First-principles data

MoTaTiW (#35) | DFT (PBE) | density of states within about 0.2 eV of the Fermi energy: 1.117 states/eV per atom
cubic CW, using the TaC cell parameters | r²SCAN+SOC | density of states within about 0.2 eV of the Fermi energy: 0.579 states/eV per atom